Simulation summary

| formula | system | functional | remark | valence band maximum below the vacuum level [eV] |
|---|---|---|---|---|
| tungsten disulphide | ultrathin sheet | DFT-PBE | - | 5.71 |
| PdSeO3 | sheet, +1.5% biaxial strain in its plane | DFT-PBEsol | - | 5.41 |
| ordered GaTe$_{0.5}$Se$_{0.5}$ | ultrathin sheet | r²SCAN+D3(BJ) | doubtful | 5.38 |
| Ge3Si3P4As2 | sheet, +2% biaxial strain in its plane | DFT-PBEsol | doubtful | 5.62 |
| Zr2P2ClBr | sheet, +1% biaxial strain in its plane | DFT (r2SCAN) | doubtful | 4.33 |
| ordered Mo$_{0.25}$W$_{0.75}$Se$_2$ | ultrathin sheet, +1% equibiaxial in-plane strain | DFT-PBE | - | 5.20 |
| RuNiCl$_6$ | ultrathin sheet | LAK | - | 6.62 |
| WMoS4 | sheet | DFT-PBEsol | - | 5.86 |
| Bi$_2$Sb$_4$Se$_6$Te$_3$ | ultrathin sheet, -1.2% equibiaxial in-plane strain | DFT-PBE | - | 5.53 |
| BiSbSeTe$_2$ | ultrathin sheet, cell parameters taken from InSbSeTe$_2$ | DFT-PBE | doubtful | 5.09 |
| PbBr2 | sheet | DFT (r2SCAN) | - | 7.27 |
| SrBrI | ultrathin sheet | HSE06@PBE | doubtful | 7.33 |
| AgCrP$_2$Se$_6$ | ultrathin sheet, in-plane uniaxial ε = +3.6%, ⊥ shortest lattice translation, other dimensions kept constant | DFT (LDA) | - | 5.50 |
| ScSbSe$_2$Te | ultrathin sheet, +2% equibiaxial in-plane strain | DFT-PBE | doubtful | 6.07 |
| ScSbSeTe$_2$ | ultrathin sheet, -2.4% equibiaxial in-plane strain | revTPSS | doubtful | 5.58 |
| ordered WSe$_{1.5}$Te$_{0.5}$ | ultrathin sheet | LDA+SOC | doubtful | 5.22 |